First-principles data

1. molybdenum(III) bromide (space group Pmmn): DD-r²SCANH calculated largest gap near E_F 3.567 eV, calculated energy gap between occupied and unoccupied states 3.567 eV, largest atomic spin magnetic moment 2.176 Bohr magnetons
2. CdAs2 (space group Pna21), (110) surface, 9.9 Å film: HSE06 hybrid DFT (remark: doubtful: it includes the strain energy of another functional's geometry) surface formation energy 0.41 J/m²
3. chalcopyrite CuBSe2 (space group I-42d), P substituting for Cu, 1 in 8: DFT-LDA (remark: doubtful) calculated largest gap near E_F 0.889 eV
4. orpiment (arsenious sulfide), Br substituting for S (BrS) (site 1 of 3), 1-in-24 replacement: optB86b-vdW calculated largest gap near E_F 1.133 eV, calculated energy gap between occupied and unoccupied states 0.000 eV [lab value: undoped As2S3 (monoclinic, P21/c): band gap = 2.5 eV]
5. Rh3Cu (space group I4/mmm), (100) surface, 7.5 Å film: optB88-vdW (remark: doubtful: it includes the strain energy of another functional's geometry) surface formation energy 2.30 J/m²
6. Cu4Hg2Ge2Te3S5 (space group Pm): PET-OMAD-S+D3(BJ) (machine-learned potential) highest zone-center phonon frequency of the computed cell 356.0 cm-1, excess enthalpy over a mechanical mixture of Pmn21 Cu2HgGeS4 and Pmn21 Cu2HgGeTe4 29.77 meV/atom
7. Al2Sn2Sr3 (space group Immm): HSE12s calculated band gap 0.00 eV
8. Ag4La5Y (space group P4/mmm): SevenNet-0 (machine-learned potential) bulk modulus K 44 GPa
9. (001)-oriented Au6CuIn2 surface (space group P4_2/mnm), d_slab = 8.0 Å: r2SCAN meta-GGA (remark: doubtful) DOS near E_F (about ±0.2 eV) 0.409 states/eV per atom
10. Mg12RhIn3 (space group P4/mmm), neutral Mg vacancy (site 4 of 5), 32-atom cell, from the pure elements: PET-OMAD-S (machine-learned potential) defect formation enthalpy ΔH_f 0.86 eV
11. (11-20)-oriented AlCCrZr surface (space group P-6m2), d_slab = 7.7 Å: BLYP (remark: doubtful) vacuum work function 2.48 eV
12. (010)-oriented Ge2STe surface (space group P2_1/m), d_slab = 6.0 Å: GGA-PBEsol VBM depth below vacuum 4.76 eV
13. K2Mg3P4Si (space group C2), Ag substituting for Mg (AgMg) (site 1 of 3), 1-in-9 replacement: HSE06 hybrid DFT substitution energy 2.42 eV
14. SiO2 (space group P1), Sb substituting for Si (site 1 of 4), 1 in 16: MS1 (remark: doubtful: it includes the strain energy of another functional's geometry) substitution energy 6.25 eV
15. AgAu2Ga2Sc (space group P-3m1): GGA-PBEsol DOS near E_F (about ±0.2 eV) 0.475 states/eV per atom, polycrystalline shear modulus in the Voigt-Reuss-Hill approximation 34.07 GPa, VRH Young's modulus 93.02 GPa, elastic stiffness constant C11 199.0 GPa, elastic stiffness constant C12 116.0 GPa, elastic stiffness constant C13 78.55 GPa
16. Pd11V (space group Cmmm): GGA-PBEsol volume per atom 14.3 A^3/atom